Calculated properties

PBEsol run on LaZnSb [P63/mmc] finished: density of states within about 0.4 eV of the Fermi level = 0.479 states/eV per atom, shear modulus (Hill average) = 32.15 GPa, Young's modulus (Hill average) = 83.10 GPa, elastic constant C11 = 106.5 GPa, elastic constant C12 = 54.57 GPa, elastic constant C13 = 53.38 GPa
LDA run on CoHgF2 [R-3m], noncollinear tetrahedral spin configuration finished: density of states within about 0.4 eV of the Fermi level = 0.775 states/eV per atom, largest spin moment on one atom = 2.374 μB, energy relative to the parallel start = 112.4 meV per Co atom
PBEsol run on Ag2Co2TeO6 [C2/m] finished: density of states within about 0.4 eV of the Fermi level = 0.542 states/eV per atom, spin polarisation near the Fermi level = -67.72 %, largest spin moment on one atom = 2.539 μB
vdW-DF-cx run on InGaAl4N2As4 [C2/m] finished: density of states within about 0.4 eV of the Fermi level = 0.231 states/eV per atom
r2SCAN run on niobium monoselenide (NbSe) [Cmcm] finished: density of states within about 0.4 eV of the Fermi level = 0.686 states/eV per atom, shear modulus (Hill average) = 81.91 GPa, Young's modulus (Hill average) = 209.1 GPa, Poisson's ratio (Hill average) = 0.276, longitudinal speed of sound in a polycrystal = 5.751 km/s, transverse speed of sound in a polycrystal = 3.197 km/s
PBEsol run on LaY2O4 [Cmcm], biaxial ε_∥ = +1.5%, (001) plane (remark: doubtful: the average over energy may be far from the value at the Fermi level itself, and can even change the other way) finished: density of states within about 0.4 eV of the Fermi level = 0.271 states/eV per atom
WC run on BaCoNi3O8 [R-3m] finished: density of states within about 0.4 eV of the Fermi level = 0.577 states/eV per atom, spin polarisation near the Fermi level = 38.69 %, largest spin moment on one atom = 0.253 μB
r2SCAN run on Ir2Rh4Al3Ge3 [Pmmm] finished: density of states within about 0.4 eV of the Fermi level = 0.326 states/eV per atom
PBEsol run on HfCo6Ge6 [P6/mmm] finished: density of states within about 0.4 eV of the Fermi level = 0.697 states/eV per atom
WC run on AgS [C2/c] finished: density of states within about 0.4 eV of the Fermi level = 0.395 states/eV per atom
r2SCAN run on V6Ru7 [R-3m], -1.5% uniaxial strain along [0001] finished: density of states within about 0.4 eV of the Fermi level = 1.094 states/eV per atom, energy relative to the unstrained cell = 2.851 meV/atom, uniaxial stress, positive in tension = -3.913 GPa
TASK run on Zr2Ti5C3N4 [R3m], (0001)-plane biaxial strain: +2.4%, cell clamped out of plane finished: density of states within about 0.4 eV of the Fermi level = 0.311 states/eV per atom
HLE17 run on Cr2BiTe6 [P-31m], opposite spins on successive (11-20) layers finished: density of states within about 0.4 eV of the Fermi level = 0.586 states/eV per atom, largest spin moment on one atom = 3.561 μB
rVV10 run on Ge3Bi2Te6 [R3m], +0.75% uniaxial deformation along [11-20] finished: density of states within about 0.4 eV of the Fermi level = 0.240 states/eV per atom, energy relative to the unstrained cell = 0.234 meV/atom, uniaxial stress, positive in tension = 0.323 GPa
MVS run on NiAgSn6 [R-3] finished: density of states within about 0.4 eV of the Fermi level = 0.392 states/eV per atom
PBEsol run on tungsten(IV) oxide (WO2) [Pbcn], constrained to the TiO2 lattice finished: density of states within about 0.4 eV of the Fermi level = 0.346 states/eV per atom